Calculations on one Ar atom in SnO2 (amorphous) (at one cell's bottleneck, in a ring of 5 Sn and 5 O atoms, centred 1.59 Å from the nearest atom of the undisturbed glass, closest contact Ar to O 2.43 Å) with r2SCAN on r2SCAN+rVV10 geometries (remark: not checked against measurements; a learned potential made the glass; bonds of the glass change; a lower path may be missing) yield a permeation barrier (highest point on the lowest-barrier path through the glass, relative to the free gas) of 5.43 eV and a diffusion barrier (highest point on the lowest-barrier path through the glass, relative to the lowest-energy site) of 3.25 eV.

With r2SCAN on HSE06 geometries, we obtain for Zr on Al's site next to interstitial H in wurtzite AlN (P63mc) (charge +1, spin 1/2, about Cs symmetry, nucleus: H with 2 Al at 2.01 Å, 4 N at 2.04 to 2.29 Å and 1 Zr at 2.09 Å, part of the defect and with the most spin) (remark: this charge is never the stable one) a ¹H isotropic hyperfine coupling constant of 1026 MHz, an electron–nuclear dipolar coupling A_dip of ¹H (A∥ = A_iso + 2A_dip) of 3.76 MHz and an integrated spin magnetization in the atom's Voronoi volume of 0.482 electrons.

With RPBE//rev-vdW-DF2, we obtain for RhCl(CO)2 adsorbed on the Rh(111) surface precovered with 15.9 × 10^14 Zn atoms/cm² (periodic surface cell of 1.01 square nanometres) (remark: the same calculation in rev-vdW-DF2 missed its lab check on clean surfaces; it may split as it lands) an E_ads (negative if bound) of -0.96 eV and a change in E_ads with respect to the pristine surface (positive = less strongly bound) of 0.96 eV.

Calculations on the La(Al)–Ga(Al) complex in α-aluminum(III) oxide (R-3c) (charge +1, spin 1/2, about C1 symmetry, nucleus: O with 4 Al at 1.86 to 1.99 Å, 2.52 Å from the atom with the most spin) with HSE06 hybrid DFT yield a ¹⁷O principal hyperfine coupling constant (smallest in magnitude) of 1.44 MHz, a ¹⁷O principal hyperfine coupling constant (middle by magnitude) of 1.48 MHz, a ¹⁷O principal hyperfine coupling constant (largest in magnitude) of -21.1 MHz and a core contribution to the ¹⁷O Fermi contact term of 6.04 MHz.